Task: estimate the r2SCAN result for Si on Hf's site in HfO2 (Pca21) (in its lowest form at each charge) (remark: the supercell may bias an open shell's anisotropy; not checked against measurements).
Answer: strain derivative of the defect formation energy, dE_f/dε, for biaxial tension in the (001) plane, q = +1, EF at the VBM 37 meV/% and formation energy change per unit tensile strain under [100] uniaxial stress, q = +1, EF at the valence band maximum -53 meV/%

Task: estimate the DD-r²SCAN result for a substitutional Ni impurity at the Al site in corundum (Al2O3) (ground-state structure at each charge state q) (remark: the supercell may bias an open shell's anisotropy; not checked against measurements).
Answer: strain derivative of the defect formation energy, dE_f/dε, for biaxial tension in the (001) plane, q = -1, EF at the VBM -219 meV/% and formation energy change per unit tensile strain under [100] uniaxial stress, q = -1, EF at the valence band maximum -77 meV/%

Task: estimate the r2SCAN result for N on Si's site in β-Si3N4 (P63/m) (in its lowest form at each charge) (remark: the supercell may bias an open shell's anisotropy; not checked against measurements).
Answer: dE_f/dε for biaxial strain in the (001) plane, tension positive, q = 0 248 meV/%, dE_f/dε for uniaxial stress ∥ [100] (ε > 0 in tension, q = 0, min. over orientations) 44 meV/% and strain sensitivity of the defect formation energy under [100] uniaxial tensile stress, signed maximum over orientations (q = 0) 123 meV/%

Task: estimate the DD-r²SCAN result for a substitutional Ir impurity at the Ga site in InGaZnO4 (P2/m) (cation-ordered structure, lowest-energy configuration for each charge state) (remark: the supercell may bias an open shell's anisotropy; not checked against measurements).
Answer: strain derivative of the defect formation energy, dE_f/dε, for biaxial tension in the (001) plane, q = +1, EF at the VBM -5 meV/% and formation energy change per unit tensile strain under [100] uniaxial stress, q = +1, EF at the valence band maximum 29 meV/%

Q: What does r2SCAN give for a vacancy of O in bixbyite In2O3 (Ia-3) (in its lowest form at each charge) (remark: the supercell may bias an open shell's anisotropy; not checked against measurements)?
A: The min. slope of formation energy vs. (001) biaxial tensile strain across orientational variants of the defect, q = +1, EF = VBM is -48 meV/%, the biaxial strain coefficient of the defect formation energy ((001) plane, tensile positive), highest value over all orientations, charge state +1, Fermi energy at the valence-band edge is -46 meV/%, the lowest slope of formation energy vs. tensile strain among defect orientations, uniaxial stress along [110], charge +1, Fermi level at the valence band maximum is -36 meV/% and the strain coefficient of the formation energy (tension positive) for uniaxial loading along [110] with free lateral relaxation, most positive over orientations, charge +1, Fermi level at EV is 4 meV/%.

Task: estimate the DD-r²SCAN result for a substitutional Ag impurity at the Ga site in beta-Ga2O3 (ground-state structure at each charge state q) (remark: the supercell may bias an open shell's anisotropy; not checked against measurements).
Answer: strain derivative of the defect formation energy, dE_f/dε, for biaxial tension in the (001) plane, q = +1, EF at the VBM -63 meV/% and formation energy change per unit tensile strain under [100] uniaxial stress, q = +1, EF at the valence band maximum 17 meV/%

Q: What does HSE06 give for a substitutional Ag impurity at the Hf site in ordered Hf0.5Zr0.5O2 (Pc) (atomically ordered alloy, global-minimum geometry for each charge state q) (remark: the supercell may bias an open shell's anisotropy; not checked against measurements)?
A: The strain derivative of the defect formation energy, dE_f/dε, for biaxial tension in the (001) plane, q = -2, EF at the VBM is -61 meV/% and the formation energy change per unit tensile strain under [100] uniaxial stress, q = -2, EF at the valence band maximum is 8 meV/%.

Q: What does HSE06 give for a substitutional Ru impurity at the Zr site in baddeleyite (ZrO2) (ground-state structure at each charge state q) (remark: the supercell may bias an open shell's anisotropy; not checked against measurements)?
A: The dE_f/dε for biaxial strain in the (001) plane, tension positive, q = 0 is 114 meV/% and the strain derivative of the defect formation energy under uniaxial tension along [100], charge state 0 is 18 meV/%.

Task: estimate the HSE06 result for S on O's site in MgO (Fm-3m) (in its lowest form at each charge) (remark: the supercell may bias an open shell's anisotropy; not checked against measurements).
Answer: min. slope of formation energy vs. (001) biaxial tensile strain across orientational variants of the defect, q = +1, EF = VBM -230 meV/%, biaxial strain coefficient of the defect formation energy ((001) plane, tensile positive), highest value over all orientations, charge state +1, Fermi energy at the valence-band edge -227 meV/%, lowest slope of formation energy vs. tensile strain among defect orientations, uniaxial stress along [110], charge +1, Fermi level at the valence band maximum -158 meV/% and strain coefficient of the formation energy (tension positive) for uniaxial loading along [110] with free lateral relaxation, most positive over orientations, charge +1, Fermi level at EV -59 meV/%

Q: What does DD-r²SCAN give for N on O's site in α-quartz SiO2 (P3221) (in its lowest form at each charge) (remark: the supercell may bias an open shell's anisotropy; not checked against measurements)?
A: The dE_f/dε for biaxial strain in the (001) plane, tension positive, q = 0 is -14 meV/%, the dE_f/dε for uniaxial stress ∥ [100] (ε > 0 in tension, q = 0, min. over orientations) is -17 meV/% and the strain sensitivity of the defect formation energy under [100] uniaxial tensile stress, signed maximum over orientations (q = 0) is 4 meV/%.

Q: What does HSE06 give for a substitutional In impurity at the Sn site in rutile SnO2 (ground-state structure at each charge state q) (remark: the supercell may bias an open shell's anisotropy; not checked against measurements)?
A: The dE_f/dε for biaxial strain in the (001) plane, tension positive, q = 0 is -85 meV/% and the strain derivative of the defect formation energy under uniaxial tension along [100], charge state 0 is -18 meV/%.